According to r2SCAN, MgZr2Rh3 [P4/mmm] has a Zr 4d electron count per atom (filled states) of 2.9, a centroid of the occupied Zr 4d PDOS (E_F = 0) of -3.29 eV, a Rh 4d electron count per atom (filled states) of 8.4 and a centroid of the occupied Rh 4d PDOS (E_F = 0) of -3.12 eV.
At the r2SCAN level, CeNiSi2 [Cmcm, No. 63] shows an avg. Bader vol. (Ce) of 19.4 Å^3, an avg. Bader vol. (Ni) of 14.4 Å^3 and an avg. Bader vol. (Si) of 17.1 Å^3.
According to r2SCAN, ZrTi2PdN [P4/mmm, No. 123] has a modulus of rigidity (G) of 92.1 GPa, a Young's modulus of 237 GPa, a negative ratio of transverse to axial strain of 0.29, a calculated density of 6.84 g/cm3, a bulk modulus of 184 GPa and a universal anisotropic index of 0.32.
At the r2SCAN level, ScZr8 [I4/mmm] shows a 450 nm reflectance of 51 %, a 550 nm reflectance of 53 %, a 633 nm reflectance of 58 % and a 650 nm reflectance of 59 %.